According to r2SCAN+rVV10, monoclinic CaYBiSe4 (space group P2/m, #10) has a net moment of 0.00 μB per atom. At the r2SCAN level, trigonal tricalcium diphosphide (space group P-3m1, #164) shows a bulk modulus of 44 GPa. At the r2SCAN level, cubic SrVO3 shows a net moment of 0.20 μB per atom. At the r2SCAN level, orthorhombic NbNi12Sb3 (space group Pmm2, #25) shows a bulk modulus of 197 GPa. According to r2SCAN, rhombohedral Y2MgO (space group R-3m, #166) has a density of 4.22 g/cm³, an energy above competing phases of 180 meV/atom, a cohesive energy of 4.69 eV/atom and a states at Fermi level of 0.41 per eV per atom. At the r2SCAN level, the rhombohedral TiV2C2 (0001) surface (space group R-3m, #166) shows a work function of 4.65 eV. At the r2SCAN level, tetragonal CeMn2Si2C (space group P4/mmm, #123) shows an energy of formation of -0.47 eV per atom. At the r2SCAN level, orthorhombic Bi2MoO6 (space group Cmce, #64) shows an energy of formation of -1.69 eV per atom. At the HSE06 level, RaBi2Mo4O16 (space group C2/c) shows a calculated band gap of 3.93 eV. At the r2SCAN level, rhombohedral Mg3Al2Se6 (space group R3, #146) shows a bulk modulus of 36 GPa. According to vdW-DF3-opt2, monoclinic Ga2Se5 (space group C2, #5) has a density of 5.15 g/cm³. According to r2SCAN, the aluminate sodalite Ca4Al6O12S (1 1 0) surface has an ionization potential of 4.81 eV. According to HSE06, trigonal Eu2MgH6 (space group P-3m1, #164) has a calculated band gap of 1.73 eV. At the r2SCAN+rVV10 level, breyite (CaSiO3) (space group P-1) shows an energy of formation of -3.31 eV per atom. Experiment gives CaSiO3 (P-1) a formation enthalpy of -1631.5 kJ/mol (wollastonite, 298 K, assessed for consistency with phase equilibria). At the r2SCAN level, rhombohedral Ti2TaMo2 (space group R-3m, #166) shows an energy of formation of -0.14 eV per atom. According to PBEsol+DMFT at 600 K with a fixed double counting, tetragonal MnFeGa2 (space group P4/mmm, #123) has a magnetic ions' share of the states at the poorer edge of the gap by DMFT, taken as 0 if there is no gap or a wide band sets it of 0.00 % and a mean lasting moment of the Mn atoms by DMFT of 2.84 μB. According to r2SCAN+rVV10, thiospinel CuTi2S4 has a density of 3.88 g/cm³, an energy above competing phases of -25 meV/atom, a cohesive energy of 5.13 eV/atom and a states at Fermi level of 0.46 per eV per atom. According to r2SCAN, the hexagonal Hf5CuSn3 (10-10) surface (space group P63/mcm, #193) has a work function of 4.36 eV. At the r2SCAN level, monoclinic Ni3PtSi4 (space group P21/m, #11) shows a shear modulus of 92 GPa and a Young's modulus of 236 GPa. According to r2SCAN+rVV10, the orthorhombic carbonyl azide (1 0 0) surface (space group Pnma, #62) has a surface energy of 0.15 J/m². At the r2SCAN+Gutzwiller level, tetragonal Y2Ru (space group I4/mcm, #140) shows a mass enhancement by the Gutzwiller approximation of 1.01. According to PET-OMat, anharmonic (SCPH), static frequency at 300 K, on a structure that the potential relaxed and DFT didn't, YCo2Ga3 (space group P6/mmm) (temperature: 300) has a static frequency of the lowest optical mode at Γ at 300 K by SCPH in a learned potential of 74 cm⁻¹. According to r2SCAN, orthorhombic BaCo5As3 (space group Cmcm, #63) has a shear modulus of 61 GPa and a Young's modulus of 149 GPa. According to r2SCAN, hexagonal NaSrAs (space group P-62m, #189) has a bulk modulus of 37 GPa. According to r2SCAN+U+rVV10, triclinic Cu2Zn3O2(AsO4)2 (space group P-1, #2) has a net moment of 0.00 μB per atom. At the r2SCAN level, Hf4CoAg (space group F-43m) shows a density of 12.68 g/cm³, an energy above competing phases of 65 meV/atom, a cohesive energy of 5.63 eV/atom and a states at Fermi level of 0.79 per eV per atom. According to AFQMC on cohesion (with the RPA's size correction), monoclinic KLiBeO2 (space group C2/c, #15) has a cohesive energy by AFQMC of 4.551 eV per atom and a share of the cohesive energy that comes from correlation of 33 %. At the r2SCAN level, the (211) surface of Ti3Si2 (space group P4/mbm) shows a work function of 4.02 eV. According to the RPA on formation and cohesion (on r2SCAN's orbitals), antifluorite sodium monosulfide (space group Fm-3m, #225) has a cohesive energy by the RPA of 2.91 eV per atom and a formation energy by the RPA of -1.33 eV per atom. In experiments on it, the cohesive energy is 2.94 eV per atom (heats of formation) and the formation enthalpy is -364.8 kJ/mol (298 K). According to r2SCAN+D4, trigonal HfVI6 (space group P-31m, #162) has an energy of formation of -0.99 eV per atom. At the r2SCAN level, Ti4GeSi7 (space group I212121) shows a shear modulus of 119 GPa and a Young's modulus of 281 GPa. At the HSE06 level, CuInTeS (space group I212121) shows a calculated band gap of 0.81 eV.